Calculated properties

HgCd2Se3 (space group Cc), Ge on Se's site
functional: r²SCAN+rVV10, against HSE06's band edges
EC − ED: 0.14 eV
acceptor level above the VBM: 0.80 eV
deepest defect transition level, from the nearer of the VBM and CBM: 0.14 eV
defect emission peak energy: 0.47 eV
classical capture barrier: 0.26 eV

Ta27S50 (space group P1)
functional: r2SCAN
mass per unit volume: 7.28 g/cm^3
signed distance to the hull of all other phases (positive above): -11 meV per atom
E_coh: 5.94 eV per atom
N(EF): 0.31 per eV per atom